Simulation summary

At the RPBE//rev-vdW-DF2 level, the decomposition of surface-bound MoOCl₄ to surface-bound MoOCl₃ and Cl on Mo(321) with 10.8 coadsorbed O atoms per nm² (surface cell area 1.11 nm²) (remark: the barrier may be too high, as the path starts above the reactants' lowest state; the layer rearranges into a higher form than its reference, and a lower one may exist) shows an energy of the transition state relative to the gas-phase reactant of -0.22 eV and an energy of the transition state less that on the clean surface, both relative to the gas of 4.37 eV.
At the LAK on r2SCAN geometries level, an O atom (bonded to 1 Ga and 2 Zn; 3.97 Å from the defect) at interstitial H (charge -1; as H on metal; nearest metals Zn at 1.8 Å, In at 1.9 Å, Zn at 3.0 Å, Zn at 3.1 Å and In at 3.2 Å) in a-In–Ga–Zn–O with cation ratio In:Ga:Zn = 4:2:3 (remark: such values missed their lab check; a learned potential made the glass; usually not the lowest form at this charge; the sign means little, as η is near 1) shows a quadrupole coupling C_Q of ¹⁷O of -4.07 MHz.